Simulation summary

monoclinic In<sub>2</sub>Sr<sub>3</sub>Ge<sub>4</sub> (space group #12) by DFT-r2SCAN → density of electronic states g(E) within roughly 0.2 eV on either side of the Fermi level 0.080 states/eV per atom
tetragonal W<sub>8</sub>Cu (space group #139) by DFT-r2SCAN → density of electronic states g(E) within roughly 0.2 eV on either side of the Fermi level 0.711 states/eV per atom